Calculated properties

Q: What does PET-OMAD, anharmonic (SCPH), on a structure that the potential relaxed and DFT didn't give for Cu8In4Al4Te15S in P1, #1 (temperature: 300)?
A: The anharmonicity σ, without zero-point motion, at 300 K by SCPH in a learned potential is 0.27.